| crystal | space group | case | theory | remark | result |
|---|---|---|---|---|---|
| (10-10)-oriented TiCoSi surface | P-62m | 20.6-Å-thick slab | PBEsol | - | mean distance to the nearest neighbour 2.386 Å; distance between the film's outermost nuclei 19.56 Å; shortest distance between two atoms 2.270 Å |
| ordered AlTe0.5Se0.5 | R3m | 2D sheet, thickness of 4 layers | PBE+D3(BJ) | - | mean distance to the nearest neighbour 2.549 Å; height between the outermost atoms 29.91 Å; mean spacing of the layers 8.297 Å |
| PtPdGeSi | Pmn21 | (100) surface, 3.6 Å film | PBE | - | mean distance to the nearest neighbour 2.442 Å; distance between the film's outermost nuclei 2.933 Å; shortest distance between two atoms 2.398 Å |
| (100)-oriented VRuN surface | I-4m2 | 8.1-Å-thick slab | PBE | - | mean distance to the nearest neighbour 2.004 Å; distance between the film's outermost nuclei 6.348 Å; shortest distance between two atoms 1.896 Å |
| (11-20)-oriented NiPt surface | P-6m2 | 6.7-Å-thick slab | PBEsol | - | mean distance to the nearest neighbour 2.469 Å; distance between the film's outermost nuclei 5.229 Å; shortest distance between two atoms 2.385 Å |
| CdGeBr6 | R3 | 2D sheet, 1L | r²SCAN+D3(BJ) | - | mean distance to the nearest neighbour 2.534 Å; height between the outermost atoms 2.959 Å; lattice constant a 6.684 Å |
| Y2Cl3 | C2/m | (010) surface, 5.8 Å film | PBE | - | mean distance to the nearest neighbour 2.680 Å; distance between the film's outermost nuclei 4.349 Å; shortest distance between two atoms 2.586 Å |
| (11-20)-oriented PbSn surface | R-3m | 5.1-Å-thick slab | PBEsol | - | mean distance to the nearest neighbour 3.207 Å; distance between the film's outermost nuclei 3.257 Å; shortest distance between two atoms 3.036 Å |
| (010)-oriented ordered Ga0.8Al0.2As surface | Cm | 4.1-Å-thick slab | PBE | - | mean distance to the nearest neighbour 2.434 Å; distance between the film's outermost nuclei 2.560 Å; shortest distance between two atoms 2.423 Å |
| PtNiZn2 | - | (110) film, about 9 Å thick ({101} on the underlying tetragonal axes), with Pd for the outermost Ni | PBEsol | - | mean distance to the nearest neighbour 2.556 Å; height between the outermost atoms 6.857 Å; distance from a replaced site to the nearest atom of the rest of the film 2.549 Å |
| Sr2ZrTiO6 | I4/m | (100) surface, 5.7 Å film | PBE | - | mean distance to the nearest neighbour 2.023 Å; distance between the film's outermost nuclei 4.815 Å; shortest distance between two atoms 1.774 Å |
| (010)-oriented ordered WGe0.5Si1.5 surface | Amm2 | 6.9-Å-thick slab | PBE | - | mean distance to the nearest neighbour 2.543 Å; distance between the film's outermost nuclei 5.189 Å; shortest distance between two atoms 2.478 Å |
| (100)-oriented LaRhSi3 surface | I4mm | 6.4-Å-thick slab | PBEsol | - | mean distance to the nearest neighbour 2.517 Å; distance between the film's outermost nuclei 4.367 Å; shortest distance between two atoms 2.305 Å |
| (010)-oriented ordered Mg0.5Zn0.5O surface | Pmc2_1 | 16.8-Å-thick slab | r²SCAN | - | mean distance to the nearest neighbour 1.940 Å; distance between the film's outermost nuclei 14.90 Å; shortest distance between two atoms 1.881 Å |
| indium monosulfide | C2/m | 2D sheet, thickness of 2 layers | PBE+D3(BJ) | - | mean distance to the nearest neighbour 2.549 Å; height between the outermost atoms 7.428 Å; mean spacing of the layers 4.377 Å |
| β-LiAl | Fd-3m | (110) surface, 9.0 Å film | PBE | - | mean distance to the nearest neighbour 2.721 Å; distance between the film's outermost nuclei 7.133 Å; shortest distance between two atoms 2.676 Å |
| (100)-oriented Au4NI surface | I-4m2 | 7.2-Å-thick slab | r²SCAN | - | mean distance to the nearest neighbour 2.174 Å; distance between the film's outermost nuclei 7.249 Å; shortest distance between two atoms 2.049 Å |
| (11-20)-oriented CoCuSn2 surface | P-3m1 | 7.9-Å-thick slab | PBEsol | - | mean distance to the nearest neighbour 2.519 Å; distance between the film's outermost nuclei 5.957 Å; shortest distance between two atoms 2.508 Å |
| (10-10)-oriented zinc telluride surface | P6_422 | 6.2-Å-thick slab | PBEsol | - | mean distance to the nearest neighbour 2.574 Å; distance between the film's outermost nuclei 3.889 Å; shortest distance between two atoms 2.557 Å |
| (100)-oriented Cs2FI surface | P4/mbm | 13.1-Å-thick slab | PBEsol | - | mean distance to the nearest neighbour 3.045 Å; distance between the film's outermost nuclei 11.06 Å; shortest distance between two atoms 2.756 Å |
| BiSbS3 | C2/m | 2D sheet, 1L | PBE+D3(BJ) | - | mean distance to the nearest neighbour 2.550 Å; height between the outermost atoms 6.484 Å; lattice constant a 3.831 Å; lattice constant b 14.13 Å |
| cotunnite (lead(II) chloride) | Pnma | (010) slab, 4.5-Å-thick slab | r²SCAN | - | mean distance to the nearest neighbour 2.765 Å; distance between the film's outermost nuclei 2.983 Å; shortest distance between two atoms 2.745 Å |
| (100)-oriented Ga3PSb2 surface | I-4m2 | 8.5-Å-thick slab | PBE | - | mean distance to the nearest neighbour 2.527 Å; distance between the film's outermost nuclei 7.036 Å; shortest distance between two atoms 2.357 Å |
| (110)-oriented ZrGeTe4 surface | Cmc2_1 | 7.7-Å-thick slab | PBE | - | mean distance to the nearest neighbour 2.737 Å; distance between the film's outermost nuclei 7.535 Å; shortest distance between two atoms 2.580 Å |
| TaTiB2 | R-3m | (10-10) surface, 4.7 Å film | PBE | - | mean distance to the nearest neighbour 2.200 Å; distance between the film's outermost nuclei 4.658 Å; shortest distance between two atoms 2.134 Å |
| Y2O3 | R-3c | (0001) surface, 5.0 Å film | PBEsol | - | mean distance to the nearest neighbour 2.096 Å; distance between the film's outermost nuclei 3.697 Å; shortest distance between two atoms 2.057 Å |
| (11-20)-oriented MnFeNi surface | P3m1 | 4.9-Å-thick slab | PBEsol | doubtful | mean distance to the nearest neighbour 2.282 Å; distance between the film's outermost nuclei 3.493 Å; shortest distance between two atoms 2.247 Å |
| zabuyelite (lithium carbonate) | - | (001) slab, 5.6-Å-thick slab | PBEsol | - | mean distance to the nearest neighbour 1.484 Å; distance between the film's outermost nuclei 3.187 Å; shortest distance between two atoms 1.284 Å |
| TlGaSeTe | P4/mbm | (100) surface, 12.7 Å film | PBE | - | mean distance to the nearest neighbour 2.723 Å; distance between the film's outermost nuclei 11.34 Å; shortest distance between two atoms 2.441 Å |
| (001)-oriented alpha-aluminum surface | - | 16.1-Å-thick slab | PBE | - | mean distance to the nearest neighbour 2.850 Å; distance between the film's outermost nuclei 14.13 Å; shortest distance between two atoms 2.845 Å |
| (010)-oriented NbMo surface | Cmmm | 13.6-Å-thick slab | PBEsol | - | mean distance to the nearest neighbour 2.721 Å; distance between the film's outermost nuclei 11.38 Å; shortest distance between two atoms 2.659 Å |
| (11-20)-oriented silver indium telluride surface | R3m | 6.9-Å-thick slab | PBEsol | - | mean distance to the nearest neighbour 2.725 Å; distance between the film's outermost nuclei 5.294 Å; shortest distance between two atoms 2.687 Å |